MACE-MPA-0+D3(BJ) (machine-learned potential) run on ZrSi₂O₆ in C2/c, No. 15, S incorporated on the O sublattice (site 3 of 3), 1 out of 24 finished: substitution energy E_sub = 3.82 eV
LDA run on Tl₂BiAsTe₄ in P2/m, No. 10, Ge incorporated on the As sublattice, 1 out of 4 finished: substitution energy E_sub = -0.03 eV